PBEsol ΔSCF on r2SCAN+rVV10 geometries gives an N atom (in C12H31MoN4; bonded to C and Mo; accepting an H bond from O; one of 2 alike) of reacted Mo(NtBu)2(NMe2)2 (turned into C12H31MoN4 (with H from the slab, on O)) on amorphous SiO2 with 4.1 OH groups/nm² (coverage 0.34 per nm²) (remark: not checked against measurements; one small patch, and a learned potential made the glass; the surface is metastable, as it has a lower form; other products may be lower) a core-level N 1s binding-energy shift (relative to N bonded to C and Mo in gaseous Mo(NtBu)2(NMe2)2) of 0.19 eV. PBEsol ΔSCF on r2SCAN geometries predicts that a N vacancy paired with a C dopant on a Si site in beta-Si3N4 (charge +1, on the N site with 3 Si at 1.73 Å, atom: N with 1 C at 1.40 Å and 2 Si at 1.82 to 1.84 Å, 1.4 Å from the defect) (remark: such values missed their lab check) has a N 1s core-level shift relative to the same site in the perfect crystal of 1.73 eV and a N 1s core-level binding energy shift relative to the average over N sites in the perfect crystal of 1.82 eV.